First-principles data

[r2SCAN+rVV10] Al2Te5 (C2/m), (001) surface, ending in half a plane of Te over Te and AlTe, from the bulk band edges: VBM depth below vacuum = 5.14 eV
[r2SCAN] BeB₂C₂ (Pmmn, orthorhombic), (010) surface plane, terminated by Be over B₄C₄, from the bulk band edges: VBM depth below vacuum = 3.67 eV
[r2SCAN] NaErSe₂ (R-3m, rhombohedral), (10-14) surface plane, terminated by Se over NaEr, from the bulk band edges (remark: 4f levels left out): VBM depth below vacuum = 5.24 eV
[HSE06] BiSb₃Te₆ (R3m, rhombohedral), (0001) surface plane, terminated by Te over Sb, Te, Sb, Te, Te and Bi, from the bulk band edges: VBM depth below vacuum = 4.91 eV
[r2SCAN+rVV10] Ag₂HgSnTe₃S (Cm, monoclinic), (010) surface plane, terminated by Te over Ag, from the bulk band edges: VBM depth below vacuum = 5.47 eV
[HSE06] IrGa₃ (P4₂/mnm, tetragonal), (100) surface plane, terminated by 2 Ga over Ir, from the bulk band edges: VBM depth below vacuum = 4.22 eV
[r2SCAN] Al₂SeO₆ (Pnnm, orthorhombic), (101) surface plane, terminated by O over AlO, from the bulk band edges: VBM depth below vacuum = 7.95 eV
[HSE06] caesium tellurate (Pnma, orthorhombic), (101) surface plane, terminated by 2 O over Cs, from the bulk band edges: VBM depth below vacuum = 7.21 eV
[r2SCAN+rVV10] ordered CdTe₀.₂₅Se₀.₇₅ (P-43m, cubic), (100) surface plane, terminated by half a layer of Cd over 2 Se, from the bulk band edges: VBM depth below vacuum = 5.61 eV
[r2SCAN] LaAlH6 (R-3m), (10-10) surface, ending in H over 2 H and LaAl, from the bulk band edges: VBM depth below vacuum = 6.09 eV
[HSE06] CaPdPt2O6 (Cmmm), (021) surface, ending in 2 O over O, from the bulk band edges: VBM depth below vacuum = 5.98 eV
[HSE06] ordered Cd₀.₅Zn₀.₅Se (Pnma, orthorhombic), (015) surface plane, terminated by CdSe over Se, from the bulk band edges: VBM depth below vacuum = 5.67 eV
[HSE06] Rb₃Mn₂Cl₇ (I4/mmm, tetragonal), (112) surface plane, terminated by half a layer of Cl over Cl, Rb, half a layer of Cl and Mn, from the bulk band edges: VBM depth below vacuum = 7.54 eV
[HSE06] ordered Mg₀.₅Zn₀.₅O (Pmc2₁, orthorhombic), (110) surface plane, terminated by MgZnO₂ over MgZnO₂, from the bulk band edges: VBM depth below vacuum = 6.82 eV
[r2SCAN] CuAlSeS (Cc), (11-1) surface, ending in Cu over S, from the bulk band edges: VBM depth below vacuum = 5.33 eV
[HSE06] K₆Co₂O₇ (P2₁/c, monoclinic), (001) surface plane, terminated by O over K and CoO, from the bulk band edges: VBM depth below vacuum = 5.07 eV
[r2SCAN+rVV10] Bi₃SbSe₃ (P2₁/m, monoclinic), (001) surface plane, terminated by SbSe over 2 Bi, from the bulk band edges: VBM depth below vacuum = 4.88 eV
[HSE06] ErZnAsO (P4/nmm, tetragonal), (101) surface plane, terminated by Er over ZnO, from the bulk band edges (remark: 4f levels left out): VBM depth below vacuum = 3.34 eV
[HSE06] Sr₂CaBN₃ (P4/mmm, tetragonal), (100) surface plane, terminated by half a layer of Sr₂N over CaBN₂, from the bulk band edges (remark: The ionisation energy lies outside the usual range, so it may be wrong): VBM depth below vacuum = 1.60 eV
[r2SCAN] α'-distrontium silicate, (010) surface plane, terminated by O over Sr₂SiO₂, from the bulk band edges: VBM depth below vacuum = 5.68 eV
[HSE06] Ba2CaUO6 (P21/c), (001) surface, ending in 2 O over CaU, from the bulk band edges: VBM depth below vacuum = 5.08 eV
[HSE06] In₂V₂O₇ (Cm, monoclinic), (010) surface plane, terminated by In over 2 O, from the bulk band edges: VBM depth below vacuum = 6.12 eV
[r2SCAN] Sr₁₄Al₈Ge₃ (R-3, rhombohedral), (01-12) surface plane, terminated by half a layer of Sr over Al, from the bulk band edges: VBM depth below vacuum = 2.96 eV
[HSE06] ordered Ca₂Ge₀.₅Si₀.₅ (R-3m, rhombohedral), (01-12) surface plane, terminated by 2 Ca over GeSi, from the bulk band edges: VBM depth below vacuum = 3.14 eV